Cd6HgSe3Te4 (R3m)
functional: DFT-r2SCAN
effective mass of electrons: 0.06 m₀

InBiSe (P21/m)
functional: DFT (LDA)
remark: doubtful
effective mass of electrons: 0.12 m₀

CsMgCuSe2 (Cmme)
functional: DFT-PBEsol
effective mass of electrons: 0.37 m₀

potassium magnesium orthovanadate (#63)
functional: SCAN
effective mass of electrons: 4.96 m₀

SnBi₄Se₇ (#164)
functional: LDA (VWN)
remark: doubtful: the gap is so narrow that the bands may be inverted
effective mass of electrons: 0.13 m₀

MgCd₃TeS₃ (#8)
functional: HSEsol
effective mass of electrons: 0.17 m₀

NaGaS₂ (#164)
functional: LMBJ
effective mass of electrons: 0.58 m₀

BeAg₂Br₄ (#121)
functional: GFN1-xTB (tight binding)
effective mass of electrons: 0.58 m₀

Ge₆S₂Te₃Se (#8)
functional: DFT (LDA)
effective mass of electrons: 0.18 m₀

Pb₅S₂Se₃ (#166)
functional: DFT-r2SCAN
remark: doubtful
effective mass of electrons: 0.16 m₀

GaB3N4 (P-43m)
functional: DFT-r2SCAN
effective mass of electrons: 0.48 m₀

Ga3AlBN5 (R3m)
functional: rev-vdW-DF2
effective mass of electrons: 0.26 m₀

ScPS2 (Cm)
functional: MGGAC
effective mass of electrons: 0.53 m₀

PbSi₇C₈ (#216)
functional: GFN1-xTB (tight binding)
effective mass of electrons: 0.47 m₀

Li2Ga2SeTe3 (C2)
functional: DFT (LDA)
remark: doubtful
effective mass of electrons: 0.45 m₀

CsTlI₂ (#160)
functional: DFT-r2SCAN
effective mass of electrons: 0.41 m₀